Simulation summary

crystal; space group; case; functional; result
2H-S₂W; -; K interstitial defect (Kᵢ); r²SCAN+rVV10; distance from the K atom to its nearest neighbour, S (charge +1) 2.65 Å
2H-MoS₂; #194; K atom occupying a Mo lattice site (K_Mo); DD-RSH-CAM; "distance from the K atom to its nearest neighbour, S (charge -3) 2.66 Å; displacement of the K atom from the lattice site (charge -3) 0.01 Å"